Calculated properties

* Br3CdCl3Cs2Sn [Pmmm, orthorhombic]: GGA-PBEsol formation energy -1.43 eV atom⁻¹
* YIn3N4 [Cmmm], +1.5% biaxial strain in the (100) plane: MACE-MPA-0 (machine-learned potential) energy relative to the unstrained structure 5.804 meV atom⁻¹, mean biaxial stress (tension positive) 4.538 GPa
* AsIInTl [Fmmm, orthorhombic]: DFT-LDA average volume per atom 29.3 Å3/atom
* AlAs6Ga2In3 [P3m1, trigonal]: GGA-PBEsol D_calc 5.214 g cm⁻³, average nearest-neighbor distance 2.515 Å, cell parameter a 4.146 Å, lattice constant c 20.55 Å, ⟨dNN⟩ (As site, 4-fold coordination) 2.551 Å
* GeLiO5P [Pnma, orthorhombic]: r²SCAN+D3(BJ)-ATM (remark: doubtful: it includes the strain energy of another functional's geometry) formation energy -2.25 eV atom⁻¹
* ordered CdBiS2I0.5Br0.5 [Cm, monoclinic]: r2SCAN meta-GGA theoretical direct band gap 2.129 eV
* Cs2Ca2Cl3Br3 [Pmm2]: PET-MAD-S 1.6+D3(BJ) (machine-learned potential) average volume per atom 33.7 Å3/atom
* NTi3Tl [Pm-3m, cubic]: PET-OMat-S (machine-learned potential) bulk elastic modulus 137 GPa
* HfRe3VZr [P63mc, hexagonal], (0001)-plane biaxial strain: -1.5%: PET-OMat-S (machine-learned potential) average volume per atom 16.9 Å3/atom
* C3Si3SnTa [R3m, rhombohedral]: rev-vdW-DF2 average volume per atom 13.4 Å3/atom
* ordered Sn0.5Ge0.25Si0.25O2 [Cmmm, orthorhombic], -3% uniaxial deformation along [010]: GGA-PBEsol hole effective mass (harmonic mean over directions) 1.300 m_e, energy relative to the unstrained structure 14.40 meV atom⁻¹, applied uniaxial stress (σ > 0 for tension) -14.90 GPa
* ordered In0.5Ga0.5As [R-3m, rhombohedral], lattice parameters set to InGaTe2 values: GGA-PBEsol average nearest-neighbor distance 2.933 Å, ⟨dNN⟩ (As site, 6-fold coordination) 2.998 Å